Formula; Case; Method; Nearest-neighbour O–Rh spacing (minimum) [Å]; Bader-analysis charge state of the oxygen solute (negative = electrons gained) [e]; Dilation normal to the GB plane relative to the clean GB [Å]
O at the Σ5 (210)[001] symmetric tilt grain boundary in fcc Rh; interstitial, 3.1 solute atoms per nm²; r²SCAN; 1.98; -0.88; 0.14